{"compound": "(101) surface of α-cristobalite SiO2 with 4.9 Q³ silanols per nm²", "system": "reaction O-SnI3* + H2O → O-SnI2(OH)* + HI (co-reactant's ligand exchange; following O-H* + SnI4 → O-SnI3* + HI; the grafted Sn is bonded to one O of the surface), 1.63 nm² cell", "method": "rev-vdW-DF2//r²SCAN+rVV10", "remark": "r2SCAN+rVV10 missed its lab check on barriers; the saddle may be that of another motion", "E(TS) − E(adsorbed reactants) [eV]": 1.06, "transition-state energy relative to the separated reactants [eV]": 0.36, "reverse activation energy from an intermediate [eV]": 0.22, "largest energy rise from any state to any later state along the reaction coordinate, including product desorption [eV]": 1.36}